DFT results

According to r2SCAN meta-GGA, WC-type NbN (space group P-6m2) (partner: Ni(111)) has a r²SCAN adhesion energy per unit area on nickel (111) of 4.94 J/m² and a ratio of work of adhesion to work of cohesion for the interface with Ni(111) (DFT-r2SCAN) of 1.16. According to r2SCAN meta-GGA, WC-type VN (space group #187) (partner: Ni(111), face: (1 0 0)) has a r²SCAN adhesion energy per unit area on nickel (111) of 4.72 J/m² and a ratio of work of adhesion to work of cohesion for the interface with Ni(111) (DFT-r2SCAN) of 1.11.